Calculated properties

Q: What does GGA-PBEsol give for BiTeS [C2/m]?
A: The V/N is 30.1 Å³ per atom.